Computed values

compound	space group	method	remark	net magnetization [μB per atom]
calcite-type MnCO3	-	vdW-DF2	in its own antiferromagnetic order	0.00
orthorhombic barium iron selenide (BaFe2Se3)	Pnma	vdW-DF3-opt2	in its own antiferromagnetic order	0.00